Simulation summary

rVV10 gives F [R3̄m, #166] (under 4 GPa pressure) a lowest zone-center optical phonon frequency (negative if imaginary) of 62.18 1/cm. r2SCAN gives Nb3 W2 [R3̄m, #166] a lowest zone-center optical phonon frequency (negative if imaginary) of 144.1 1/cm. PET-OMat-S (machine-learned potential) gives Ag1 Pd1 Y2 [P4/mmm, #123] (biaxially strained by -1% in the (110) plane) a lowest zone-center optical phonon frequency (negative if imaginary) of 75.81 1/cm. PBEsol predicts that CdTi5 [P-6m2] (at 10 GPa) has a lowest zone-center optical phonon frequency (negative if imaginary) of 46.50 1/cm. MACE-MPA-0 (machine-learned potential) predicts that Ga1 Ge1 Na1 O4 [I4̄, #82] has a lowest zone-center optical phonon frequency (negative if imaginary) of 118.0 1/cm. r2SCAN predicts that Co1 Mo4 Nb1 [Cmmm, #65] has a lowest zone-center optical phonon frequency (negative if imaginary) of 143.0 1/cm. PBEsol gives Na2 O6 Sn1 Te1 [R3, #146] (ε = +2% along [0001], all other strain components zero) a lowest zone-center optical phonon frequency (negative if imaginary) of 134.3 1/cm, an average high-frequency dielectric constant of 3.317, a n∞ (orientational average) of 1.821 and a birefringence n∥ − n⊥ relative to the optic axis of -0.230. rVV10 gives Ge3 Se2 Sn3 Te4 [Cm, #8] (remark: doubtful: the cell's symmetry or starting geometry may have kept it from a lower structure) a lowest zone-center optical phonon frequency (negative if imaginary) of 41.78 1/cm. PBEsol gives Hf2 O6 Pb1 Sr1 [Imm2, #44] a lowest zone-center optical phonon frequency (negative if imaginary) of 38.79 1/cm, an average high-frequency dielectric constant of 5.419 and a n∞ (orientational average) of 2.328. HSE06 gives In1 Te1 [Fm3̄m, #225] (ε = -3% along [111], all other strain components zero) a lowest zone-center optical phonon frequency (negative if imaginary) of 87.23 1/cm. PBEsol gives Mo1 P4 Ta1 W2 [Pmm2, #25] a lowest zone-center optical phonon frequency (negative if imaginary) of 99.73 1/cm, an electron-phonon coupling strength λ of 0.318 and a mean free path of electrons at 300 K of 7.673 nm. PET-OMat-S (machine-learned potential) gives Cs1 Er1 S2 [R3̄m, #166] (+2.4% (0001) biaxial strain, out-of-plane dimension fixed) a lowest zone-center optical phonon frequency (negative if imaginary) of 47.71 1/cm. PBEsol gives Fe8 Ga1 [I4/mmm, #139] a lowest zone-center optical phonon frequency (negative if imaginary) of 112.1 1/cm. r2SCAN gives Al1 As2 In2 Sb1 [Cm, #8] a lowest zone-center optical phonon frequency (negative if imaginary) of 49.32 1/cm, an isotropic average of the lattice thermal conductivity tensor at 300 K of 13.81 W/(m K) and an isotropic average of the lattice thermal conductivity tensor at 300 K in the absence of isotopic disorder of 13.87 W/(m K). HSE06 predicts that zinc blende CdSe [F4̄3m, #216] (-3% [110] uniaxial strain) has a lowest zone-center optical phonon frequency (negative if imaginary) of 163.1 1/cm. PBEsol gives Nb1 Ta2 W4 [R3̄m, #166] a lowest zone-center optical phonon frequency (negative if imaginary) of 129.1 1/cm.